{"formula": "cubic rhodium aluminide (RhAl)", "sg": "No. 221", "case": "tin diffusion via vacancies, starting from Sn_Rh + V_Rh, lowest-energy pair with Sn moved to the Al site", "xc": "r²SCAN", "Bader charge on Sn at the saddle point [e]": -0.72, "local magnetic moment on Sn in the transition state [μ_B]": 0, "relaxation volume ΔV_rel at the transition state [Å3]": 14.7, "nearest tin-aluminum distance at the transition state [angstrom]": 2.70, "nearest tin-rhodium distance at the transition state [angstrom]": 2.83}
{"formula": "β-silicon nitride", "sg": "No. 176", "case": "hafnium–vacancy complex (Hf_Si–V_N), N sublattice position coordinated by 3 Si atoms, mean separation 1.73 Å, total spin magnetization 1 μB (charge state 0), 0 μB (charge state -1)", "xc": "HSE", "charge-state transition level (0/-) referenced to the VBM [eV]": 2.92, "charge-state transition level (0/-) under the CBM [eV]": 2.85}
{"formula": "an O vacancy near the interface of Si4O5N2 on Si(001)", "case": "0.6 Å into the amorphous Si4O5N2 from interface 1", "xc": "HSE", "remark": "one site in one model; shallow levels aren't counted", "single stable charge state over the full range of E_F in the Si gap [e]": 0.00}
{"formula": "zinc-blende silicon carbide", "case": "aluminum–boron complex (Al_Si–B_Si), 3C polytype, charge -1, spin 1/2, about Cs symmetry, nucleus: Si with 4 C at 1.88 to 1.90 Å, 1.89 Å from the atom with the most spin, mean of 2 alike", "xc": "HSE", "remark": "the isotropic part lacks core polarization", "²⁹Si isotropic hyperfine coupling constant [MHz]": 21.7, "anisotropic HF interaction constant b for ²⁹Si (defined by A∥ = a + 2b) [MHz]": -0.75}